Simulation summary

Cu2 In1 (space group Cmcm, #63), (001) surface plane, slab thickness = 10.7 Å by PBEsol → electronic density of states near the Fermi level (within about 0.2 eV) 0.340 states/eV per atom
Mg1 Ni1 Sn2 (space group Cmmm, #65), (100) surface plane, slab thickness = 4.6 Å by GAM (remark: doubtful: it includes the strain energy of another functional's geometry) → surface energy γ 0.64 J/m²
Al2 Ti1 (space group Pmmn, #59), (010) surface plane, slab thickness = 9.4 Å by SG4 → electron work function 3.93 eV
Ac1 Br1 F1 I1 (space group R3m, #160), atomically thin sheet, 1L by HSE06+D3(BJ) → calculated direct band gap 4.678 eV, hole effective mass (harmonic mean over directions) 0.686 m_0
delta-FeAl$_{3}$Si$_{2}$ (space group Pbcn, #60), Ge dopant on a Si site (Ge$_{Si}$), 1 of 8 replaced by HSE06 → electronic density of states near the Fermi level (within about 0.4 eV) 0.206 states/eV per atom
Pd3Te, (110) film, about 14 Å thick, with Pt for the outermost Pd by MS-B86bl (remark: doubtful: the cells may differ in a second way, such as a distortion that only some of them made, so their differences needn't come from the stated change) → electron work function 4.41 eV
Co1 Ni1 Si1 (space group Pnma, #62), Mo dopant on a Co site (Mo$_{Co}$), 12.5% Mo-doped by r²SCAN → electronic density of states near the Fermi level (within about 0.4 eV) 0.802 states/eV per atom
Fe2 Mn1 Rh9 (space group P4/mmm, #123), neutral Fe vacancy (V$_{Fe}$), vs. pure elements, 48 atoms/cell by r2SCAN+rVV10 (remark: not the ground state; doubtful: it includes the strain energy of another functional's geometry) → formation enthalpy 2.61 eV
As3 In5 P1 Sb1 (space group Imm2, #44), (100) surface plane, slab thickness = 8.7 Å by TM → ionization potential 4.74 eV
NbCoAl5 (space group P4/mmm) by r²SCAN → calculated E$_{gap}$ 0.00 eV
Ta5 Ti1 W6 (space group Immm, #71), (001) surface plane, slab thickness = 20.3 Å by r2SCAN+SOC → electronic density of states near the Fermi level (within about 0.2 eV) 0.954 states/eV per atom
O3 Pb1 Zr1 (space group Imma, #74), Nb dopant on a Zr site (Nb$_{Zr}$), 1 of 6 replaced by optB86b-vdW (remark: doubtful: it includes the strain energy of another functional's geometry) → substitution energy 3.26 eV
Sr5S4Se (space group C2/m), (100) surface, 18.4 Å film by HSE06 → E$_{vac}$ − E$_{CBM}$ 2.37 eV
Ge2 Ru3 V1 (space group P4/mmm, #123) by PBEsol → bulk modulus B$_{0}$ 244 GPa
Au4 Bi1 In1 Sb2 (space group I4/mmm, #139) by HSE06 → electronic density of states near the Fermi level (within about 0.4 eV) 0.400 states/eV per atom
Ca2 Pd1 Sr1 Y1 (space group P4/mmm, #123), neutral Ca vacancy (V$_{Ca}$) (site 2 of 2), vs. pure elements, 30 atoms/cell by r2SCAN+SOC (remark: doubtful: it includes the strain energy of another functional's geometry) → formation enthalpy 1.34 eV